DFT results

With SevenNet-0 (machine-learned potential), we obtain for VRuIr2O8 (space group Immm) (remark: without LO-TO splitting) a top zone-centre optical mode of 646 cm^-1. Calculations on LaSc2InN (space group P4/mmm) with PBEsol (remark: without LO-TO splitting) yield a top zone-centre optical mode of 433 cm^-1. With PBEsol, we obtain for half-Heusler YPdSb (space group F-43m) (remark: without LO-TO splitting) a top zone-centre optical mode of 179 cm^-1. With r2SCAN, we obtain for In3Al2P2Sb3 (space group R3m) (remark: without LO-TO splitting) a top zone-centre optical mode of 420 cm^-1. Calculations on Li2Sr2PSb (space group P-6m2) with PBEsol (remark: without LO-TO splitting) yield a top zone-centre optical mode of 435 cm^-1. With PET-OMAD-S (machine-learned potential), we obtain for palladium silicide (space group I4/mmm) (remark: without LO-TO splitting) a top zone-centre optical mode of 308 cm^-1. With PET-OMat-S (machine-learned potential), we obtain for MgHg4SeTe4 (space group Imm2) (remark: without LO-TO splitting) a top zone-centre optical mode of 246 cm^-1. Calculations on lanthanum copper oxysulfide (space group P4/nmm) with r2SCAN (remark: without LO-TO splitting) yield a top zone-centre optical mode of 469 cm^-1. Calculations on Ba4AsSe2Cl (space group P2/m) with PET-MAD-S 1.6+D3(BJ) (machine-learned potential) (remark: without LO-TO splitting) yield a top zone-centre optical mode of 147 cm^-1. With PET-OMat-S (machine-learned potential), we obtain for D019 Ni3In (uniaxial [1-100] strain of -2.4%) (remark: without LO-TO splitting) a top zone-centre optical mode of 265 cm^-1. With r2SCAN, we obtain for Ca2OTe (space group I-42d) (remark: without LO-TO splitting) a top zone-centre optical mode of 427 cm^-1. Calculations on In2Al2AsSb3 (space group P-4m2) with rev-vdW-DF2 (remark: without LO-TO splitting) yield a top zone-centre optical mode of 319 cm^-1.